| formula | system | functional | remark | result |
|---|---|---|---|---|
| ZnS (wurtzite), Ca content 16.7% of cation sites | stress-free, one quasi-random Zn40Ca8S48 cell, single domain | HSE06 | not checked against measurements | elastic stiffness C$_{11}$ 98 GPa; elastic stiffness C$_{12}$ 53 GPa; elastic stiffness C$_{13}$ 46 GPa; elastic stiffness C$_{33}$ 92 GPa; elastic stiffness C$_{44}$ 22 GPa |
| polar orthorhombic (Pca21) HfO2 with Sc on 12.5% of the cation sites and Ta on 12.5% of the cation sites | stress-free, one quasi-random Hf24Sc4Ta4O64 cell, single domain, axis 1 the long one and 3 along the polarization as counted from fluorite | LDA | not checked against measurements | elastic stiffness C$_{11}$ 416 GPa; elastic stiffness C$_{22}$ 410 GPa; elastic stiffness C$_{33}$ 395 GPa; elastic stiffness C$_{23}$ 136 GPa; elastic stiffness C$_{13}$ 127 GPa; elastic stiffness C$_{12}$ 165 GPa |
| Al,Ge-codoped polar orthorhombic (Pca2_1) HfO$_2$ with Al on 12.5% and Ge on 6.25% of the cation sites and compensating vacancies on 3.12% of the O sites | stress-free, one quasi-random Hf26Al4Ge2O62 cell, single domain, axis 1 the long one and 3 along the polarization as counted from fluorite | LDA | not checked against measurements; the polar phase is strongly distorted | elastic stiffness C$_{11}$ 301 GPa; elastic stiffness C$_{22}$ 383 GPa; elastic stiffness C$_{33}$ 390 GPa; elastic stiffness C$_{23}$ 146 GPa; elastic stiffness C$_{13}$ 114 GPa; elastic stiffness C$_{12}$ 137 GPa |
| AlN (wurtzite), Gd content 8.33% of cation sites | (0001) film at -2% biaxial strain, one quasi-random Al44Gd4N48 cell, single domain | r²SCAN+rVV10 | not checked against measurements | elastic stiffness C$_{11}$ 382 GPa; elastic stiffness C$_{12}$ 164 GPa; elastic stiffness C$_{13}$ 121 GPa; elastic stiffness C$_{33}$ 380 GPa; elastic stiffness C$_{44}$ 96 GPa |
| wurtzite GaN co-doped with Ca (16.7% of cation sites) and Nb (8.33% of cation sites) | stress-free, one quasi-random Ga36Ca8Nb4N48 cell, single domain | LDA | not checked against measurements | elastic stiffness C$_{11}$ 264 GPa; elastic stiffness C$_{12}$ 127 GPa; elastic stiffness C$_{13}$ 111 GPa; elastic stiffness C$_{33}$ 250 GPa; elastic stiffness C$_{44}$ 65 GPa |
| polar orthorhombic (Pca21) HfO2 with Ca on 6.25% of the cation sites and compensating vacancies on 3.12% of the O sites | (001) film at 0% biaxial strain, one quasi-random Hf30Ca2O62 cell, single domain, axis 1 the long one and 3 along the polarization as counted from fluorite | r²SCAN+rVV10 | not checked against measurements | elastic stiffness C$_{11}$ 373 GPa; elastic stiffness C$_{22}$ 379 GPa; elastic stiffness C$_{33}$ 384 GPa; elastic stiffness C$_{23}$ 128 GPa; elastic stiffness C$_{13}$ 118 GPa; elastic stiffness C$_{12}$ 148 GPa |
| ZnO (wurtzite), Be content 16.7% of cation sites | stress-free, one quasi-random Zn40Be8O48 cell, single domain | HSE06 | not checked against measurements | elastic stiffness C$_{11}$ 232 GPa; elastic stiffness C$_{12}$ 122 GPa; elastic stiffness C$_{13}$ 106 GPa; elastic stiffness C$_{33}$ 239 GPa; elastic stiffness C$_{44}$ 51 GPa |
| Al$_{0.67}$Sc$_{0.33}$N (wurtzite), In content 12.5% of cation sites | stress-free, one quasi-random Al26Sc16In6N48 cell, single domain | LDA | not checked against measurements | elastic stiffness C$_{11}$ 288 GPa; elastic stiffness C$_{12}$ 152 GPa; elastic stiffness C$_{13}$ 135 GPa; elastic stiffness C$_{33}$ 195 GPa; elastic stiffness C$_{44}$ 89 GPa |
| wurtzite AlN co-doped with Zn (8.33% of cation sites) and Si (8.33% of cation sites) | stress-free, one quasi-random Al40Zn4Si4N48 cell, single domain | PBEsol | not checked against measurements | elastic stiffness C$_{11}$ 368 GPa; elastic stiffness C$_{12}$ 135 GPa; elastic stiffness C$_{13}$ 107 GPa; elastic stiffness C$_{33}$ 352 GPa; elastic stiffness C$_{44}$ 105 GPa |
| polar orthorhombic (Pca21) Hf0.5Zr0.5O2 with Si on 3.12% of the cation sites and uncompensated vacancies on 3.12% of the O sites | stress-free, one quasi-random Zr16Hf15SiO62 cell, single domain, axis 1 the long one and 3 along the polarization as counted from fluorite | HSE06 | not checked against measurements | elastic stiffness C$_{11}$ 338 GPa; elastic stiffness C$_{22}$ 369 GPa; elastic stiffness C$_{33}$ 380 GPa; elastic stiffness C$_{23}$ 119 GPa; elastic stiffness C$_{13}$ 95 GPa; elastic stiffness C$_{12}$ 118 GPa |
| wurtzite AlN with Zn on 6.25% of the cation sites and compensating vacancies on 2.08% of the N sites | stress-free, one quasi-random Al45Zn3N47 cell, single domain | LDA | not checked against measurements | elastic stiffness C$_{11}$ 364 GPa; elastic stiffness C$_{12}$ 138 GPa; elastic stiffness C$_{13}$ 110 GPa; elastic stiffness C$_{33}$ 338 GPa; elastic stiffness C$_{44}$ 104 GPa |
| HfO$_2$ (polar orthorhombic Pca2₁) doped with Fe on 18.8% of the cation sublattice and charge-balanced by vacancies on 4.69% of O sites | stress-free, one quasi-random Hf26Fe6O61 cell, single domain, axis 1 the long one and 3 along the polarization as counted from fluorite | r2SCAN | not checked against measurements | elastic stiffness C$_{11}$ 272 GPa; elastic stiffness C$_{22}$ 352 GPa; elastic stiffness C$_{33}$ 355 GPa; elastic stiffness C$_{23}$ 110 GPa; elastic stiffness C$_{13}$ 73 GPa; elastic stiffness C$_{12}$ 100 GPa |